Computed values

ScBi₂AlO₆ (R3, #146)
functional: MS2
hole mass (harmonic mean over directions): 1.011 m_e

Na2Mn2AsSb (P4mm), -2.4% uniaxial strain along [110]
functional: PBEsol
net moment: 0.00 μB/atom

LiBSeTe (Pmm2, #25), on the lattice of LiBSTe
functional: PBEsol
mean distance to the nearest neighbour: 2.195 Å
mean distance from the Se site to its 2 nearest neighbours: 2.021 Å

EuPbSeTe (R3m), -0.75% biaxial strain in the (0001) plane
functional: PBEsol
net moment: 1.75 μB/atom

CuBiF₄ (R-3m, #166), at 10 GPa
functional: PBE
calculated band gap: 0.94 eV

HfSnO₄ (I4₁/a, #88)
functional: rSCAN
calculated band gap: 3.70 eV

TaWS₄, 2D sheet, on the lattice of TaWSe4
functional: PBE
density of states within about 0.2 eV of the Fermi level: 0.369 states/eV per atom

TiReS₄ (P-6m2, #187), at 2 GPa
functional: r2SCAN+rVV10
density of states within about 0.2 eV of the Fermi level: 0.694 states/eV per atom